Calculated properties

Calculations on bismuth bromide (BiBr3) (space group P6_322, No. 182) (-1.5% biaxial strain in the (0001) plane) with rev-vdW-DF2 yield a calculated min. direct gap of 2.186 eV. Calculations on CrFe3O6 (space group R3) (+2% biaxial strain in the (0001) plane, other dimensions held) with GGA-PBEsol yield a magnetic moment of 0.20 μB/atom. With SCAN, we obtain for In2SeS (space group P6_3mc, No. 186) (at 4 GPa) a calculated min. direct gap of 1.107 eV. With LAK, we obtain for the Ca-Mn-Sn compound CaMnSn (space group P4/nmm, No. 129) (remark: not the ground state) a magnetic moment of 1.44 μB/atom. With LAK, we obtain for hexagonal Ta5Si3 a DOS near E_F (about ±0.4 eV) of 0.536 states/eV per atom. Calculations on cadmium scandium tin oxide (CdSc2SnO6) (space group P-3m1, No. 164) with rev-vdW-DF2 yield an E_form of -2.48 eV atom⁻¹. With GGA-PBEsol, we obtain for In4GaAs2Sb3 (space group Cm, No. 8) (+0.75% biaxial strain in the (100) plane) a mean atomic volume of 31.0 Å³ per atom. With GGA-PBEsol, we obtain for ZrTiGeSi3 (space group C2, No. 5) a DOS near E_F (about ±0.2 eV) of 0.342 states/eV per atom. With PBE+SOC, we obtain for NiAs-type BaO (space group P63/mmc) (-1% biaxial strain in the (0001) plane) a mean atomic volume of 20.6 Å³ per atom. Calculations on PtZn (space group P63/mmc) with GGA-PBE (remark: doubtful) yield a mean carrier speed at the Fermi energy of 5.142 10⁵ m/s. With AM05, we obtain for a two-dimensional (2D) nanosheet of magnesium chloride (MgCl2) (on the lattice of MgBr2) a valence band maximum below the vacuum level of 8.10 eV. Calculations on VPtSe4 (space group P2/m) with DFT-LDA yield a magnetic moment of 0.20 μB/atom. With DFT-LDA, we obtain for Ga4Te2SeS (space group P3m1, No. 156) (P3m1 order with 12% unlike pairs) an E_form of -0.42 eV atom⁻¹. Calculations on GeSn2N4 (space group Pm, No. 6) with GGA-PBEsol yield a mean atomic volume of 14.8 Å³ per atom. Calculations on Sn3C2Ge (space group P3m1, No. 156) (-3.6% biaxial strain in the (0001) plane, other dimensions held) with revTPSS yield a DOS near E_F (about ±0.4 eV) of 0.249 states/eV per atom. Calculations on a two-dimensional (2D) nanosheet of ZrPtS2Se2 with GGA-PBEsol (remark: doubtful) yield a valence band maximum below the vacuum level of 5.37 eV. With GGA-PBE, we obtain for strontium hafnium manganese oxide (Sr3HfMn2O9) (space group P4/mmm, No. 123) (remark: not the ground state) a highest spin magnetic moment among all atomic sites of 2.711 μB. With PBE+D3(BJ), we obtain for Bi4Se3Te3 (space group Cm, No. 8) a mean atomic volume of 30.1 Å³ per atom. With GW (G₀W₀@PBE), we obtain for Ge2HfSiN4O2 (space group P1) (-1% uniaxial strain along [010]) a calculated energy band gap of 4.71 eV. Calculations on tin lead silicide (Sn2PbSi5) (space group Pm, No. 6) (+3.6% biaxial strain in the (001) plane, other dimensions held) with GGA-PBEsol yield a DOS near E_F (about ±0.2 eV) of 0.046 states/eV per atom. With GGA-PBEsol, we obtain for RbC8 (space group P6/mmm) (-2% biaxial strain in the (0001) plane) an a of 4.859 Å, a calculated density of 2.606 g/cc, a nearest-neighbor distance averaged over all atoms of 1.597 Å, a smallest first-neighbour distance of rubidium of 3.157 Å, a longest Rb–X distance (X = first-shell neighbor) of 3.157 Å and an out-of-plane strain normal to (0001) of 1.645 %. Calculations on TiSiO4 (space group C2, No. 5) (+1% biaxial strain in the (001) plane) with GGA-PBE yield a longest Ti–X distance (X = first-shell neighbor) of 1.821 Å and an out-of-plane strain normal to (001) of -1.053 %. With GFN1-xTB (tight binding), we obtain for titanium molybdenum sulfide (TiMo3S8) (space group P-6m2, No. 187) (remark: doubtful: it relaxed to a cell whose proportions differ from the given one's by over 8%) a mean atomic volume of 17.8 Å³ per atom. Calculations on Hf2ZrS6 (space group R-3) with GW (G₀W₀@PBE) yield a calculated energy band gap of 1.57 eV.